First-principles data

ordered WTe$_{0.4}$Se$_{0.4}$S$_{1.2}$ [P$\bar{6}$, hexagonal] was studied in HSE06+D3, where its mean atomic volume equals 19.1 Å³ per atom.